Crystal & Case & Theory & Remark & Result \\
\hline
p(2×1)-O/Mo(110) (0.5 ML, threefold hollow) & reacted SiMe3(OMe) (split into C3H9Si (on O) and CH3O (on Mo)), surface coverage 0.89 nm⁻² & r2SCAN on r2SCAN+rVV10 geometries & other products may be lower & work function Φ of the adsorbate/substrate system 3.99 eV \\
a-InGaZnO$_{4}$ with 6.9 OH/nm² & etch step *Ga + *OH + HF(g) + NH3(g) → *Ga-F + H2O(g) + NH3(g) (HF turning OH into H2O, with NH3 as the proton's relay, with its F going to Ga), 1.16 nm² supercell & rev-vdW-DF2//r2SCAN+rVV10 & not checked against measurements; a higher saddle may lie on the way; one patch of a glass that a learned potential made; the product is barely a minimum; the saddle covers only a later part of the step; the saddle covers only part of the step; the surface is metastable, as it has a lower form & barrier for the reverse step, starting from the adsorbed products 0.01 eV \\
gaseous WFCl2⁺ & triplet, cation of: dichlorofluorotungsten & r2SCAN-D4//ωB97X-D3(BJ) & the singlet is spin-contaminated, so the true gap may differ much; a ground state's spin is unsure & singlet–triplet electronic energy gap (E$_{S}$ − E$_{T}$) 0.05 eV \\
amorphous mixed oxide of indium, gallium and zinc in the atomic proportions 1:3:6 & O atom (bonded to 1 Ga and 2 Zn; to 1 Ga and 3 Zn without the defect; 3.10 Å from the defect) at interstitial H (charge +1; as a hydroxyl; nearest metals Zn at 2.5 Å, Zn at 2.5 Å, In at 2.7 Å, Ga at 2.9 Å and Zn at 3.0 Å) & r2SCAN meta-GGA & not checked against measurements; a learned potential made the glass; the structure isn't a minimum in HSE06; without the cell's charged background, about 0.2 eV higher per unit of positive charge; with the core hole its sign may differ & ΔE$_{B}$(O 1s, initial state) with respect to the pristine-film O average 0.05 eV; initial-state O 1s core-level binding energy shift relative to the same atom in the defect-free structure -0.01 eV \\